ωB97M-V/C-PCM//B3LYP-D4 predicts that aqueous Si–O scission in a Si(OSiH₃)₃-OH cluster used to model SiO₂ (H2O as the attacking species, H₂PO₄⁻ as the assisting anion) (3 further explicit waters, etchant at 1 mol/L, associative path) (remark: this method missed its lab check; in ωB97M-V/SMD it lies below a neighboring minimum, so is no barrier from that side) has a ΔG(TS3, H transfer) vs. separated reactants at 25 °C of 51.4 kJ/mol.
LC-ωPBE-D3(BJ)/SMD//B3LYP-D4 predicts that the aqueous cleavage of the Si-N bond of SiF3-NHBH2 (a cluster model of SiBN) by H3PO4 (3 further explicit waters, etchant at 1 mol/L, associative path) (remark: this method missed its lab check; in ωB97M-V/SMD it lies below a neighboring minimum, so is no barrier from that side) has a ΔG(separated reactants → Si-N cleavage TS3) at 25 °C of 30.8 kJ/mol.
ωB97M-V/SMD//B3LYP-D4 predicts that Si-C bond breaking by aqueous F⁻ etchant on SiC or SiCO (both represented by the SiF₃-C(SiH₃)₃ cluster) (3 further explicit waters, etchant at 1 mol/L, associative path) (remark: this method missed its lab check; no saddle was found, so a constrained structure stands in for it) has a Gibbs energy of the third transition state relative to the separated reactants (Si-C breaks, 25 °C) of 74.6 kJ/mol.
ωB97M-V/C-PCM//B3LYP-D4 predicts that the cleavage of the Si–O bond by HF in water for the Si(OH)F₂-OSiH₃ cluster model of SiO₂ (no further explicit waters, etchant at 1 mol/L, associative path) (remark: this method missed its lab check; in ωB97M-V/SMD it lies below a neighboring minimum, so is no barrier from that side) has a ΔG(separated reactants → Si-O cleavage TS3) at 25 °C of 18.6 kJ/mol.
LC-ωPBE-D3(BJ)/SMD//B3LYP-D4 gives the Si(NHSiH₃)(NH₂)₂-NH₂ + 2 HF reaction in water (Si–N cleavage, silicon nitride cluster model) (3 further explicit waters, etchant at 1 mol/L, its parts already together, associative path) (remark: this method missed its lab check) a G(TS3) − ΣG(isolated reactants) for Si–O bond making with H transfer at 25 °C of -38.9 kJ/mol, a free energy ΔG of the fourth reaction intermediate referenced to infinitely separated reactants (adduct, 25 °C) of -67.9 kJ/mol, a relative free energy ΔG of the adduct IM5 at 25 °C (separated reactants taken as zero) of -60.6 kJ/mol, a ΔG(TS4) vs. separated reactants (H transfer, 25 °C) of -52.8 kJ/mol, a Gibbs energy at 25 °C of the sixth reaction intermediate (adduct) minus that of the separated reactants of -123.9 kJ/mol and a relative free energy ΔG of the Si–N bond-breaking transition state TS5 at 25 °C (separated reactants taken as zero) of -84.1 kJ/mol.
ωB97M-V/SMD//B3LYP-D4 predicts that the aqueous reaction of HF₂⁻ with [Ga(OH)₃-OSi(OH)₃]⁻ (a cluster representing a silicate of Ga) that breaks the Ga–O bond (3 further explicit waters, etchant at 1 mol/L, a path on which the metal first binds the new group) (remark: this method missed its lab check; continuum solvation is poor at so high a charge; includes the metal's uptake of water; the metal may hold too few waters; forms with a further bridge, which can be much lower, were left out) has a ΔG(separated reactants → Ga-O cleavage TS3) at 25 °C of 26.9 kJ/mol.
LC-ωPBE-D3(BJ)/SMD//B3LYP-D4 predicts that the cleavage of the Si–Ge bond by HF in water for the Si(OH)₂F-GeH₃ cluster model of SiGe (3 further explicit waters, etchant at 1 mol/L, associative path) (remark: this method missed its lab check; in ωB97M-V/SMD it lies below a neighboring minimum, so is no barrier from that side) has a TS3 Gibbs energy vs. free reactants (2 H transfers, 25 °C) of 60.5 kJ/mol.
ωB97M-V/SMD//B3LYP-D4 gives the cleavage of the In–As bond by HF in water for the In(OH)₂(H₂O)-AsH₂ cluster model of InAs (no further explicit waters, etchant at 1 mol/L, a path on which the metal first binds the new group) (remark: this method missed its lab check; in ωB97M-V/SMD it lies below a neighboring minimum, so is no barrier from that side; includes the metal's uptake of water; the metal may hold too few waters) a ΔG(separated reactants → In-As cleavage TS3) at 25 °C of 20.4 kJ/mol.
ωB97M-V/SMD//B3LYP-D4 gives the aqueous cleavage of the Ge-O bond of Ge(GeH3)3-OH (a cluster model of germanium) by HF2⁻ (3 further explicit waters, etchant at 1 mol/L, associative path) (remark: this method missed its lab check; no saddle was found, so a constrained structure stands in for it) a ΔG(separated reactants → Ge-O cleavage TS3) at 25 °C of 23.3 kJ/mol.
ωB97M-V/SMD//B3LYP-D4 gives the cleavage of the Si–N bond by HF in water for the SiF₃-NHBH₂ cluster model of SiBN (3 further explicit waters, etchant at 1 mol/L, associative path) (remark: this method missed its lab check; in ωB97M-V/SMD it lies below a neighboring minimum, so is no barrier from that side) a ΔG(separated reactants → Si-N cleavage TS3) at 25 °C of 16.4 kJ/mol.
PBE0-D3(BJ)/SMD//B3LYP-D4 predicts that the aqueous cleavage of the Ge-Ge bond of Ge(OH)-Ge at a corner of a ten-atom germanium cage capped with H, as on a (111) face (a cluster model of germanium), by HF₂⁻ (3 further explicit waters, etchant at 1 mol/L, associative path) (remark: this method missed its lab check; in ωB97M-V/SMD it lies below a neighboring minimum, so is no barrier from that side) has a TS3 Gibbs energy vs. free reactants (2 H transfers, 25 °C) of 126.0 kJ/mol and a ΔG(TS4) vs. separated reactants (H transfer, 25 °C) of 128.5 kJ/mol.
ωB97M-V/SMD//B3LYP-D4 gives the oxidative attack of aqueous H₂O₂, accompanied by the H₃O⁺ ion, on the Ge–Si bond of the Ge(SiH₃)(OH)₂-SiH₃ cluster representing SiGe (3 further explicit waters, etchant at 1 mol/L, its parts already together, multistep oxidation) (remark: this method missed its lab check) a Gibbs energy of the third transition state relative to the separated reactants (2 Ge-O bonds form, O-O breaks and 2 H transfers, 25 °C) of 54.9 kJ/mol.